Computed values

Ge₃Bi₂Se₃Te₃ [C2/m] by GGA-PBEsol => ΔE_f -0.2 eV per atom